Simulation summary

Within MS2, Mg3HgTe2Se2 (space group Cmm2) (remark: doubtful: it includes the strain energy of another functional's geometry) is found to have a ΔH_mix relative to Mg3HgTe4 (P-43m) and Mg3HgSe4 (P-43m) of 14.67 meV atom⁻¹.